Q: What does r²SCAN+rVV10 give for monoclinic Cl<sub>2</sub>S<sub>2</sub>Ti [C2/m, no. 12]?
A: The titanium 3d occupation number per atom is 2.6, the sulfur 3p occupation number per atom is 4.2, the occupied S 3p band centre relative to the VBM is -3.50 eV, the chlorine 3p occupation number per atom is 5.4 and the occupied Cl 3p band centre relative to the VBM is -3.06 eV.

Q: What does r²SCAN+U+rVV10 give for cubic Cl<sub>6</sub>Cs<sub>2</sub>NaW [Fm-3m, no. 225]?
A: The ⟨V<sub>Bader</sub>⟩(Cs) is 36.2 Å^3, the ⟨V<sub>Bader</sub>⟩(Na) is 8.7 Å^3, the ⟨V<sub>Bader</sub>⟩(W) is 14.7 Å^3 and the ⟨V<sub>Bader</sub>⟩(Cl) is 30.4 Å^3.

Task: estimate the r2SCAN result for TiV7 [R-3m].
Answer: NN V–V separation 2.55 Å and nearest-neighbour Ti–V distance 2.65 Å

Task: estimate the r²SCAN+rVV10 result for trigonal Cl<sub>6</sub>InPdRb [P312, no. 149].
Answer: electron effective mass in the ab plane 34 m_0 and electron effective mass along c 29 m_0

Task: estimate the r2SCAN result for orthorhombic AgGa<sub>3</sub>Sr<sub>4</sub> [Pmm2, no. 25].
Answer: shear modulus 13.6 GPa, Young modulus 35.7 GPa, Poisson ratio (ν) 0.31, density 4.42 g/cm³, modulus of hydrostatic compression 30.9 GPa and A^U 1.1

In the lab, Mg2SiO4 (forsterite, Pnma) shows an optical gap of 7.5 eV (single crystal, onset of absorption, possibly excitonic, band gap may be higher, optical transmission).
Q: What does GW (G₀W₀@r²SCAN) give for wadsleyite (Mg2SiO4) [Imma]?
A: The calculated min. direct gap is 8.37 eV, the Z<sub>VBM</sub> is 0.81 and the Z<sub>CBM</sub> is 0.86.

Task: estimate the r²SCAN+rVV10 result for tetragonal As<sub>4</sub>Ba<sub>4</sub>Sn [P4<sub>2</sub>/nmc, no. 137].
Answer: electron effective mass in the ab plane 0.55 m_0 and electron effective mass along c 2.3 m_0

Task: estimate the r2SCAN result for tetragonal Au<sub>9</sub>CuMn<sub>2</sub> [P4/mmm, no. 123].
Answer: Fermi-level DOS including spin-orbit effects 0.36 per eV per atom

Q: What does r2SCAN give for trigonal B<sub>2</sub>NaO<sub>6</sub>Rb<sub>3</sub> [P-3m1, no. 164]?
A: The electric field gradient V<sub>zz</sub> at Na is 0.26 ×10²¹ V/m², the sodium electric field gradient (EFG) asymmetry parameter is 0.01, the magnitude of e²qQ/h at the Na site is 0.653 MHz, the highest ν<sub>NQR</sub>(Na) is 0.326 MHz, the electric field gradient V<sub>zz</sub> at B is 2.66 ×10²¹ V/m² and the boron electric field gradient (EFG) asymmetry parameter is 0.00.

Task: estimate the HSE06 result for hexagonal Br<sub>6</sub>LaNp [P-6, no. 174].
Answer: calculated min. direct gap 3.85 eV

Task: estimate the r2SCAN result for RhPt2Cu [Cmmm].
Answer: real part of the dielectric function at 633 nm -22 and dielectric loss factor ε″ at 633 nm wavelength 21

Task: estimate the r2SCAN result for rhombohedral F<sub>6</sub>InRu [R-3, no. 148].
Answer: band gap pressure coefficient -24.5 meV/GPa, calculated band-gap deformation potential dE_g/d ln V 0.77 eV, calculated slope of the minimum direct gap vs. ln(V/V<sub>0</sub>) 0.51 eV, d ln M/d ln V 0.11 and modulus of hydrostatic compression 31.4 GPa

Task: estimate the r²SCAN+rVV10 result for rhombohedral Br<sub>6</sub>In<sub>2</sub>LaRb [R3, no. 146].
Answer: nearest-neighbour La–Br distance 2.93 Å, nearest-neighbour In–Br distance 3.14 Å and nearest-neighbour Rb–Br distance 3.30 Å

Q: What does r²SCAN+rVV10 give for monoclinic AuBr<sub>2</sub>Cl<sub>3</sub>Rb<sub>6</sub> [C2/m, no. 12]?
A: The volume per atom is 37.5 A^3/atom.

Task: estimate the r2SCAN result for orthorhombic GaSrY [Cmcm, no. 63].
Answer: shear modulus 22.0 GPa, Young modulus 52.5 GPa, Poisson ratio (ν) 0.19, density 3.98 g/cm³, modulus of hydrostatic compression 26.2 GPa and A^U 0.86

Task: estimate the r2SCAN result for Zr2VMn3 [R-3m].
Answer: magnetic moment on the zirconium atom -0.79 μ_B, magnetic moment on the vanadium atom -2.02 μ_B and magnetic moment on the manganese atom 3.04 μ_B

Task: estimate the HSE06 result for trigonal F<sub>6</sub>Fr<sub>2</sub>Ge [P-3m1, no. 164].
Answer: calculated min. direct gap 8.20 eV, calculated fundamental gap including spin–orbit effects 7.67 eV and calculated spin-orbit-corrected direct band-gap energy 7.67 eV

Q: What does r2SCAN give for tetragonal Cu<sub>2</sub>TiZn<sub>3</sub> [P4/mmm, no. 123]?
A: The reflection dip wavelength λ<sub>dip</sub> is 440 nm and the reflectance at the dip is 45 %.

Q: What does r²SCAN+rVV10 shifted to the HSE06 gap give for triclinic C<sub>24</sub>H<sub>22</sub>O<sub>4</sub> [P-1, no. 2]?
A: The n(589 nm) at 25° from the a axis is 1.64, the refractive index n for 589 nm light polarised at 39° to the c axis is 1.82 and the index of refraction at 589 nm for light polarized almost perpendicular to the ac-plane is 2.13.

Task: estimate the r2SCAN result for triclinic As<sub>2</sub>BaCu<sub>2</sub>O<sub>8</sub> [P-1, no. 2].
Answer: bulk elastic modulus 52 GPa

In the lab, In2S4Yb (hexagonal) shows a density of 5.46 g/cm³ (single crystal, X-ray density).
Q: What does r2SCAN give for orthorhombic In<sub>2</sub>S<sub>4</sub>Yb [Cccm, no. 66]?
A: The shear modulus is 19.9 GPa, the Young modulus is 51.6 GPa, the Poisson ratio (ν) is 0.30, the density is 5.28 g/cm³, the modulus of hydrostatic compression is 40.4 GPa and the A^U is 1.5.

Q: What does r2SCAN give for hexagonal IrYZr [P-62m, no. 189]?
A: The colour parameter L* is 71, the a* is 5, the color parameter b* is -1 and the colour coordinate C* (CIELAB) is 5.

Task: estimate the r2SCAN result for cubic Ba<sub>3</sub>Ga<sub>4</sub>Ru<sub>4</sub> [I-43m, no. 217].
Answer: ħω_p 1.17 eV, rms band velocity at the Fermi level 2.21 ×10⁵ m/s and ρ<sub>0λ</sub> product 86.8 ×10⁻¹⁶ Ω m²

Q: What does r²SCAN+U give for tetragonal samarium chromate(V) [I4<sub>1</sub>22, no. 98]?
A: The average on-site plus induced spin moment μ<sub>s</sub> per Cr is 1 μ_B.